Calculated properties

Calculations on AuInSn3 in Cc (-0.5% uniaxial strain along [001]) with DFT (r2SCAN) yield a volume of 25.2 Å³/atom.